We ran rev-vdW-DF2+SOC on rhombohedral MnIr3O8 (manganese iridium oxide) (R-3m, #166) (uniaxially strained by -1% along [11-20]) and found that its net magnetization is 0.20 μ_B/atom.